Calculated properties

When a Mo-for-Al substitution in α-Al2O3 (space group R-3c) (charge 0, spin 3/2, about C3 symmetry, nucleus: Al with 6 O at 1.84 to 2.02 Å, 2.7 Å from the atom with the most spin) is calculated with DD-PBE0 on HSE06 geometries, the quadrupole coupling eQVzz/h of ²⁷Al is 3.79 MHz and the net spin on the atom (in its Voronoi cell) is 0.004 electrons.
We ran DFT-HSE06 on Ca on Al's site next to interstitial H in wurtzite AlN (space group P63mc) (charge -1, spin 1/2, about Cs symmetry, nucleus: Al with 4 N at 1.85 to 1.94 Å and 1 H at 2.00 Å, 2.0 Å from the atom with the most spin, mean of 2 alike) (remark: this charge is never the stable one) and found that its quadrupole coupling eQVzz/h of ²⁷Al is 2.35 MHz, its field-gradient asymmetry η is 0.75, its net spin on the atom (in its Voronoi cell) is 0.002 electrons, its net s spin on the atom (in its PAW sphere) is -0.001 electrons, its net p spin on the atom (in its PAW sphere) is -0.003 electrons and its net d spin on the atom (in its PAW sphere) is 0.005 electrons.